Within HSE06-D3(BJ)//r²SCAN+rVV10, the reaction EtOH → OEt* + H* (by O-H scission, opening one of the surface's Si-N bonds; EtOH = ethanol) on OH/NH-covered β-Si3N4(0001), with 6.0 OH nm⁻² and 6.0 NH nm⁻² (surface cell area 1.50 nm²) (remark: r2SCAN+rVV10 missed its lab check on barriers; the slab has a lower form) is found to have an activation barrier (from the adsorbed state) of 2.37 eV and a transition-state energy (relative to the separated reactants) of 1.62 eV.
The reaction Hacac → C5H8O2* (in which the surface's Si-Si bond parts; Hacac = acetylacetone (enol)) on Si(100)-(2×1), with one H on each dimer atom (1.18 nm² cell) was studied in rev-vdW-DF2//r²SCAN+rVV10 (remark: r2SCAN+rVV10 missed its lab check on barriers), where its activation barrier (from the adsorbed state) equals 1.37 eV and its transition-state energy (relative to the separated reactants) equals 1.02 eV.
Within HSE06-D3(BJ)//r²SCAN+rVV10, the reaction O-GaMe2* + H2O → O-GaMe(OH)* + CH4 (co-reactant's ligand exchange; following O-H* + GaMe3 → O-GaMe2* + CH4; the grafted Ga is bonded to one O and one OH of the surface) on α-cristobalite SiO2(101) with 4.9 single silanols per nm² (1.63 nm² cell) (remark: r2SCAN+rVV10 missed its lab check on barriers) is found to have an activation barrier (from the adsorbed state) of 1.29 eV, a transition-state energy (relative to the separated reactants) of 0.39 eV and a reverse barrier (from the adsorbed products) of 1.14 eV.
The etch step (*Ge)(*Si)SiF2 + HF(g) → (*Si)SiF3 + *GeH (HF breaking the Si-Ge back bond; once the site has reacted with 1 HF) on Si0.5Ge0.5(100)-(2×1) surface, each dimer atom capped by one H (initial bond lengths of one Si at the site: Si–F 1.60 and 1.60 Å, Si–Si 2.35 Å, Si–Ge 2.38 Å, 1.22 nm² surface cell) was studied in RPBE//r²SCAN+rVV10 (remark: r2SCAN+rVV10 missed its lab check on barriers; one random arrangement of the alloy), where its activation barrier (from the adsorbed state) equals 1.43 eV, its transition-state energy (relative to the separated reactants) equals 1.52 eV, its reverse barrier equals 2.05 eV and its overall barrier (largest rise from any state to a later one) equals 1.52 eV.
Within r²SCAN+rVV10, the etch step H(g) → H (on its neighbour Ge), with the surface's Ge-Ge parted (the first reaction of H• near the Ge-Ge back bond of (*Ge)2(*GeCl)GeCl) on Ge(100)-(2×1) slab fully Cl-capped at the dimers, one Cl per dimer atom (1.28 nm² supercell) (remark: this method missed its lab check on barriers; a lower path may exist; another bond may react more easily; semilocal DFT tends to lower or remove radicals' barriers; the saddle may be that of another motion) is found to have an activation barrier (from the adsorbed state) of 0.00 eV, a transition-state energy (relative to the separated reactants) of -0.07 eV, a reverse barrier of 1.02 eV and an overall barrier (largest rise from any state to a later one) of 0.00 eV.
The reaction Al(CH3)3(g) + H* → Al(CH3)2* + CH4(g) (exchange with a surface group; the two bonds swap partners) at a surface Si atom on 4H-SiC(0001):H (0.98 nm² supercell) was studied in rev-vdW-DF2//r²SCAN+rVV10 (remark: not checked against measurements), where its activation barrier (from the adsorbed state) equals 1.54 eV, its transition-state energy (relative to the separated reactants) equals 1.17 eV, its reverse barrier (from the adsorbed products) equals 1.62 eV and its overall barrier (largest rise from any state to a later one, desorption included) equals 1.54 eV.
The reaction SiMe2(tBu)(NMe2) → SiMe2(tBu)* + NMe2* (SiMe2(tBu)(NMe2) = (tert-butyl)(dimethylamino)dimethylsilane) on bare (0001) face of ruthenium (surface cell area 1.01 nm²) was studied in RPBE//r²SCAN+rVV10 (remark: r2SCAN+rVV10 missed its lab check on barriers; a lower path may exist; crowded by its periodic images), where its activation barrier (from the adsorbed state) equals 1.85 eV and its transition-state energy (relative to the separated reactants) equals 2.81 eV.
The reaction HexSH → C6H13S* + H* (by S-H scission; HexSH = hexanethiol) on amorphous Al2O3 with 7.2 OH/nm² (surface cell area 1.11 nm²) was studied in r²SCAN+rVV10 (remark: this method missed its lab check on barriers; crowded by its periodic images; one patch of a glass that a learned potential made; the slab has a lower form), where its activation barrier (from the adsorbed state) equals 0.79 eV.
Within rev-vdW-DF2//r²SCAN+rVV10, the reaction NH3(g) + H* → NH2* + H2(g) (exchange with a surface group; the molecule's H atom bonds to the surface group's H atom, and the rest of the molecule stays on the surface) at a surface Al atom on otherwise clean (10-10)-oriented AlN surface (1.23 nm² supercell) (remark: not checked against measurements; a higher saddle may lie on the way; the barrier may be largely the molecule's release from another site; the saddle covers only a later part of the step; the saddle may be that of another motion) is found to have an activation barrier (from the adsorbed state) of 1.01 eV, a transition-state energy (relative to the separated reactants) of -0.94 eV, a reverse barrier (from the adsorbed products) of 0.04 eV and an overall barrier (largest rise from any state to a later one, desorption included) of 1.19 eV.
Within optB88-vdW//r²SCAN+rVV10, the reaction HfCp2Cl2 → Hf(C5H5)2Cl* + Cl* (HfCp2Cl2 = dichlorobis(cyclopentadienyl)hafnium) on clean (100)-oriented TiN surface (surface cell area 1.16 nm²) (remark: r2SCAN+rVV10 missed its lab check on barriers) is found to have an activation barrier (from the adsorbed state) of 0.50 eV and a transition-state energy (relative to the separated reactants) of -0.74 eV.
The reaction phenol → C6H5O* + H* (by C-H scission) on bare Cu(111) (0.88 nm² cell) was studied in optB88-vdW//r²SCAN+rVV10 (remark: r2SCAN+rVV10 missed its lab check on barriers), where its activation barrier (from the adsorbed state) equals 1.61 eV and its transition-state energy (relative to the separated reactants) equals 0.86 eV.
Within rev-vdW-DF2//r²SCAN+rVV10, the reaction MoCp2H2 → C10H11Mo* + H* (by C-H scission, with further changes of bonds; MoCp2H2 = bis(cyclopentadienyl)dihydridomolybdenum) on clean TiSi2(001) with the C54 structure (surface cell area 1.57 nm²) (remark: r2SCAN+rVV10 missed its lab check on barriers; a higher saddle may lie on the way; the adsorbed molecule has a nearly broken bond; the slab has a lower form) is found to have an activation barrier (from the adsorbed state) of 0.39 eV.
Within ωB97M-V//r²SCAN+rVV10, the reaction OH* + BuSH → SBu* + H2O (BuSH = butanethiol) on amorphous Si2N2O with 1.7 NH2, 3.4 OH and 3.4 NH per nm² (1.18 nm² cell) (remark: r2SCAN+rVV10 missed its lab check on barriers; its edge-sharing tetrahedra may be unusually reactive; one patch of a glass that a learned potential made; the slab has a lower form) is found to have an activation barrier (from the adsorbed state) of 1.57 eV and a transition-state energy (relative to the separated reactants) of 0.84 eV.
The etch step *MoI3 + *I → MoI4(g) (the Mo is an adatom, and takes I from the terrace) on Mo(110) with 3.6 I per nm² on its terrace (1.12 nm² cell) was studied in rev-vdW-DF2//r²SCAN+rVV10 (remark: not checked against measurements), where its activation barrier equals 0.17 eV and its reverse barrier (from the adsorbed products) equals 0.21 eV.
Within r²SCAN on r²SCAN+rVV10 geometries, the reaction Si-H + H2O → Si-OH + H2 of one molecule with one Si-H bond in Si-rich hydrogenated amorphous silicon nitride (a-SiN:H, 13 at.% H, Si52N56H16 supercell) (at the bond giving the lowest saddle point located) (remark: barely checked against measurements; the glass is a bond-switching model; probably about 0.2 eV too low, to judge by coupled cluster on molecules) is found to have an activation barrier (from the molecule's lowest state beside the bond) of 0.66 eV.
The reaction Mg-O + H2O → Mg-OH + H-O of one molecule with one Mg-O bond in amorphous CaMgSi2O6 (at the bond with the lowest transition state found) was studied in rev-vdW-DF2 on r²SCAN+rVV10 geometries (remark: barely checked against measurements; a learned potential made the glass; probably about 0.2 eV too low, to judge by coupled cluster on molecules; the search is unsure in glasses with a metal; the molecule may have easier ways to react; the attacked bond doesn't fully break; includes the molecule's move from another atom, where it may react more easily), where its activation barrier (from the molecule's lowest state beside the bond) equals 0.29 eV.